According to r2SCAN, Ga2 Mg1 Se1 Te3 (P1) (remark: signs depend on the cell's orientation) has a nonlinear optical coefficient d$_{16}$ of 6.97 pm/V, a nonlinear optical coefficient d$_{23}$ of -4.66 pm/V, a nonlinear optical coefficient d$_{12}$ of -3.84 pm/V and a nonlinear optical coefficient d$_{33}$ of 2.54 pm/V.
According to r2SCAN, SrPtTeO6 (P312) (remark: signs depend on the cell's orientation) has a nonlinear optical coefficient d$_{22}$ of 2.34 pm/V.
According to r2SCAN, Mo1 Se6 W2 (P3m1) (remark: signs depend on the cell's orientation) has a nonlinear optical coefficient d$_{22}$ of 1.75 pm/V, a nonlinear optical coefficient d$_{33}$ of 0.94 pm/V and a nonlinear optical coefficient d$_{31}$ of -0.75 pm/V.
According to r2SCAN, ScAs3O9 (Cc) (remark: signs depend on the cell's orientation) has a nonlinear optical coefficient d$_{32}$ of -2.00 pm/V, a nonlinear optical coefficient d$_{11}$ of -1.25 pm/V, a nonlinear optical coefficient d$_{33}$ of 0.77 pm/V, a nonlinear optical coefficient d$_{13}$ of 0.58 pm/V, a nonlinear optical coefficient d$_{31}$ of 0.53 pm/V and a nonlinear optical coefficient d$_{12}$ of 0.25 pm/V.
According to r2SCAN, Au1 In1 Mg2 S4 (I$\bar{4}$2m) (remark: signs depend on the cell's orientation) has a nonlinear optical coefficient d$_{14}$ of 1.14 pm/V.
At the r2SCAN level, MoSe2 (P-6m2) (remark: signs depend on the cell's orientation) shows a nonlinear optical coefficient d$_{22}$ of -1.55 pm/V.
At the r2SCAN level, Ag2 S4 Si1 Sn1 (Pmn2$_1$) (remark: signs depend on the cell's orientation) shows a nonlinear optical coefficient d$_{33}$ of 21.4 pm/V, a nonlinear optical coefficient d$_{31}$ of -11.5 pm/V and a nonlinear optical coefficient d$_{32}$ of -6.06 pm/V.
At the r2SCAN level, As1 F3 O1 (P1) (remark: signs depend on the cell's orientation) shows a nonlinear optical coefficient d$_{23}$ of -0.07 pm/V, a nonlinear optical coefficient d$_{32}$ of -0.07 pm/V, a nonlinear optical coefficient d$_{12}$ of -0.05 pm/V and a nonlinear optical coefficient d$_{14}$ of 0.03 pm/V.
According to r2SCAN, Ga1 In1 S1 Te3 Zn1 (P1) (remark: signs depend on the cell's orientation) has a nonlinear optical coefficient d$_{11}$ of 4.45 pm/V, a nonlinear optical coefficient d$_{13}$ of 2.64 pm/V, a nonlinear optical coefficient d$_{31}$ of -2.41 pm/V and a nonlinear optical coefficient d$_{33}$ of 1.88 pm/V.
At the r2SCAN level, N4 W1 Zn3 (I$\bar{4}$2m) (remark: signs depend on the cell's orientation) shows a nonlinear optical coefficient d$_{14}$ of -22.3 pm/V.
At the r2SCAN level, Cu2 Se2 Si1 Te2 Zn1 (C2) (remark: signs depend on the cell's orientation) shows a nonlinear optical coefficient d$_{23}$ of -91.0 pm/V, a nonlinear optical coefficient d$_{14}$ of -68.4 pm/V, a nonlinear optical coefficient d$_{16}$ of 42.9 pm/V and a nonlinear optical coefficient d$_{22}$ of -37.8 pm/V.
At the r2SCAN level, As1 In1 Se3 (Cmc2$_1$) (remark: signs depend on the cell's orientation) shows a nonlinear optical coefficient d$_{31}$ of 98.4 pm/V, a nonlinear optical coefficient d$_{33}$ of -71.8 pm/V and a nonlinear optical coefficient d$_{32}$ of -17.6 pm/V.